DFT results

GaP (F-43m), in tension along [100], other stresses relaxed / r2SCAN meta-GGA / true stress at 1% elongation: 1.07 GPa / true stress at 2.5% elongation: 2.73 GPa / true stress at 5% elongation: 5.62 GPa / true stress at 7.5% elongation: 8.56 GPa / true stress at 10% elongation: 11.5 GPa / true stress at 12.5% elongation: 14.4 GPa